When the reaction HfH* + 3 F* → Hf vacancy + HfHF3(g) at a top Hf atom (originally bonded to 6 F; already out on the surface, 6.3 Å from its lattice site) on F-covered monoclinic HfO2(-111), 18.3 F atoms/nm² (reconstructed surface, 1.31 nm² cell) is calculated with ωB97M-V//r2SCAN+rVV10 (remark: not checked against measurements; the surface has many rebuilt forms, and lower ones may exist; the surface is metastable, as it has a lower form), the desorption energy (E_des) of the etch product is 2.29 eV.